Simulation summary

crystal & space group & case & experimental value & theory & remark & result \\
\hline
Ga3Al2P3Sb2 & R3m & Ge_Al defect (next to 4 P), 12.5% Ge doping & - & r2SCAN meta-GGA & - & density of states within about 0.4 eV of the Fermi energy 0.079 states/eV per atom \\
Zn8CS7 & P63mc & two solute atoms far from each other & - & HSE06 hybrid DFT & - & calculated maximum gap around the Fermi energy 2.952 eV; calculated electronic gap between occupied and empty levels 0.000 eV \\
α-PbO2 & Pbcn & Pt substituting for Pb, 1 in 8 & undoped PbO2 (β, P42/mnm): optical gap = 1.7 eV & HISS & - & calculated maximum gap around the Fermi energy 1.272 eV; calculated electronic gap between occupied and empty levels 1.272 eV \\
Ta2W2C3Si(010) & C2/m & film thickness 7.7 Å & - & r2SCAN meta-GGA & - & vacuum work function 4.38 eV \\
RbAlO2 (rubidium aluminate) & I-42d & - & - & HSE06 hybrid DFT & - & calculated band gap 5.60 eV \\
RuTlOCl4 & - & S_Cl defect in a sheet, 1 in every 16 substituted & - & DFT (PBEsol) & - & density of states within about 0.4 eV of the Fermi energy 0.399 states/eV per atom \\
GeS (germanium monosulfide) & P63mc & 2D sheet, 2-layer-thick film & - & rVV10 & - & mean nearest-neighbour distance 2.452 angstrom; height difference Δz between the highest and lowest atoms 5.849 angstrom; mean spacing of neighbouring layers 4.494 angstrom \\
MgZn2HgSTe3 & Pm & - & - & DFT (PBEsol) & doubtful: the gap is so narrow that the bands may be inverted & CBM effective mass 0.06 m0 \\
In2Al5As4Sb3 & Cm & As_Al^0 defect (site 4 of 5), periodic cell with 42 atoms & - & r2SCAN meta-GGA & - & mean radial displacement of the defect's first coordination shell (positive outward) 0.127 angstrom; largest displacement magnitude among host-lattice atoms 0.193 angstrom \\
Cu6MoO8 & Pm-3 & P_O defect, 1 in every 16 substituted & - & r2SCAN meta-GGA & - & maximum atom-resolved spin moment 0.877 μB \\
rhombohedral aluminum trifluoride & - & Cl_F defect, 1 in every 24 substituted & undoped AlF3 (R-3c): band gap = 11.0 eV (approximate value) & GW (G₀W₀@r2SCAN) & - & calculated maximum gap around the Fermi energy 10.45 eV; calculated electronic gap between occupied and empty levels 10.45 eV \\
LuRhSn & P31m & v_Lu^0 defect, periodic cell with 27 atoms & - & HSE06 hybrid DFT & - & density of states within about 0.4 eV of the Fermi energy 0.428 states/eV per atom \\
HfZn3Al3 & R-3m & - & - & HSEsol & - & C33 160.3 GPa; C44 44.26 GPa; polycrystalline Poisson's ratio ν (Hill average) 0.235; longitudinal sound velocity vl (polycrystalline) 5.219 km/s; transverse elastic wave velocity in the polycrystal 3.071 km/s; ΘD (elastic) 388.0 K \\
BeCd4Te5 & Imm2 & (100) surface, 6.7 Å film & - & DFT (PBEsol) & - & electron affinity (EA) 3.72 eV \\
YSi2 & P6/mmm & (10-11) surface, 13.1 Å film & - & r2SCAN+SOC & - & density of states within about 0.2 eV of the Fermi energy 0.501 states/eV per atom \\
HfSTe & P21/m & v_Hf^0 defect, vs. pure elements, 24 atoms/cell & - & HSE06+D3(BJ) & doubtful: it includes the strain energy of another functional's geometry & E_f 5.40 eV \\
Ag8In & I4/mmm & - & - & vdW-DF2 & doubtful: it includes the strain energy of another functional's geometry & formation energy from the elements 0.13 eV per atom \\
Pt4SeS5Te2 & P1 & - & - & rVV10 & - & formation energy from the elements -0.39 eV per atom \\
Sc3InO2 & Pmmn & v_O^0 defect, periodic cell with 24 atoms & - & r2SCAN+rVV10 & - & density of states within about 0.4 eV of the Fermi energy 0.433 states/eV per atom \\
PbCdSnTe3 & Imm2 & (100) surface, 4.4 Å film & - & HSE06 hybrid DFT & - & electron affinity (EA) 3.45 eV \\
WPd3 & Pmmn & - & - & DFT (PBEsol) & - & density of states within about 0.2 eV of the Fermi energy 0.642 states/eV per atom; G_VRH 97.07 GPa; Young's modulus E in the Hill approximation 258.8 GPa; polycrystalline Poisson's ratio ν (Hill average) 0.333; longitudinal sound velocity vl (polycrystalline) 5.197 km/s; transverse elastic wave velocity in the polycrystal 2.601 km/s \\
SbSeCl & C2/m & 2D sheet, 4-layer-thick film & - & PET-MAD-S 1.6+D3(BJ) (machine-learned potential) & - & energy of cleavage 0.30 J m⁻² \\
AlBiS2(11-20) & R-3m & film thickness 8.7 Å & - & DFT (PBEsol) & - & vacuum work function 4.79 eV \\
RbCdIrCl6 & P312 & - & - & DFT (PBEsol) & - & calculated minimum direct band gap 2.270 eV \\